DFT results

1. TiNiPt2 in P4/mmm: r2SCAN bulk modulus 243 GPa
2. Ni3ZnGa3 in Ia-3d: r2SCAN enthalpy of formation -0.4 eV/atom
3. La3O3Se in R-3: r2SCAN n-type DOS effective mass 1.2 m_e, effective conduction band density of states (300 K) 3.5e+19 cm⁻³, gap to the next-higher conduction band 0.03 eV, effective mass of a hole (m*_h) 4.3 m_e, DOS effective mass m*_DOS (holes) 10 m_e, N_v at 300 K 8.1e+20 cm⁻³
4. MgIn3Ga4 in C2/m: r2SCAN closest Ga–Ga contact distance 2.69 Å, minimum magnesium–gallium bond distance d_min 2.83 Å, minimum indium–gallium bond distance d_min 2.88 Å
5. Rh2AuSi in P4/mmm: r2SCAN G 68.7 GPa, tensile modulus 186 GPa, lateral contraction ratio ν 0.35, mass density 12.6 g cm⁻³, bulk modulus B 207 GPa, A^U 0.29
6. Nb6V3Ni3C2 in Imm2: r2SCAN mean Bader effective charge Q_B of Nb 0.98 e, mean Bader effective charge Q_B of V 0.38 e, mean Bader effective charge Q_B of Ni -1.04 e, mean Bader effective charge Q_B of C -1.95 e
7. C12H23BrO3 in P-1: r²SCAN+rVV10 m_h* at 24° from [110] 13 m_e, m_h* at 25° from [1−11] 29 m_e, m_h* at 13° from [1−1−1] 44 m_e
8. ScRhPdGa in I-4m2: r2SCAN ratio of absorption cross-section to particle volume for a small sphere suspended in water at wavelengths of 400 to 700 nm 17 μm²/μm³, ratio of absorption cross-section to particle volume for a small sphere suspended in water at wavelengths of 700 to 1350 nm 4.7 μm²/μm³
9. Ni3ZnAl2 in P4/mmm: r2SCAN minimum nickel–aluminum bond distance d_min 2.45 Å, minimum nickel–zinc bond distance d_min 2.50 Å
10. Ti4Co3Rh in R-3m: r2SCAN resistivity × MFP, worst axis 13.6 ×10⁻¹⁶ Ω m², spin polarization of the current 20 %
11. TlSbF4 in P21/c: r2SCAN thallium electric field gradient (V_zz) -4.84 ×10²¹ V/m², asymmetry parameter η of the Tl EFG tensor 0.12, antimony electric field gradient (V_zz) -33.0 ×10²¹ V/m², asymmetry parameter η of the Sb EFG tensor 0.14, abs(C_Q) for Sb 434 MHz, frequency of the uppermost Sb NQR line 130 MHz
12. Ba2ZnHfSe5 in Cmc21: r²SCAN+rVV10 shifted to the HSE06 gap computed absorption threshold measured from the band-gap energy 0.43 eV, E_onset (direct absorption, α = 10/μm) 3.18 eV, absorption coefficient at 589 nm from direct transitions 1.1 per μm, limiting efficiency of a 0.5-micrometre-thick solar cell based on the direct absorption spectrum 18.6 %
13. Cs2NaAlAs2 in Ibam: r²SCAN+rVV10 shifted to the HSE06 gap zero-frequency electronic refractive index 2.55, high-frequency dielectric constant 6.51, refractive index n (λ = 589 nm) 2.90, long-wavelength Δn 0.118, birefringence Δn at 589 nm 0.239, E_onset (direct absorption, α = 1/μm) 2.39 eV
14. ScCoRu in Imma, 99Ru nuclear gamma resonance (NGR) spectrum: r2SCAN ruthenium isomer shift referenced to metallic ruthenium 0.24 mm/s, Ru Mössbauer quadrupole coupling constant e²qQ -0.16 mm/s, ruthenium electric field gradient (V_zz) -2.02 ×10²¹ V/m², asymmetry parameter η of the Ru EFG tensor 0.95
15. Ca3Hg2In in P4/mmm: r2SCAN minimum calcium–mercury bond distance d_min 3.22 Å, minimum calcium–indium bond distance d_min 3.34 Å
16. La5Ga2Bi in I4/mcm: r2SCAN gallium electric field gradient (V_zz) -5.02 ×10²¹ V/m², asymmetry parameter η of the Ga EFG tensor 0.34, abs(C_Q) for Ga 20.7 MHz, frequency of the uppermost Ga NQR line 10.6 MHz, bismuth electric field gradient (V_zz) -18.6 ×10²¹ V/m², asymmetry parameter η of the Bi EFG tensor 0.00